Calculated properties

Crystal & Case & Functional & Remark & Forward reaction barrier, Ea,fwd [eV] & ΔE‡_rev (adsorbed products) [eV] \\
\hline
α-cristobalite SiO2(101) with 4.9 single silanols per nm² & reaction O-GaEt2* → O-GaHEt* + CH2=CH2 (β-hydride elimination; following O-H* + GaEt3 → O-GaEt2* + C2H6; the grafted Ga is bonded to one O and one OH of the surface), 1.63 nm² cell & r2SCAN+rVV10 & not checked against measurements & 2.03 & 0.69 \\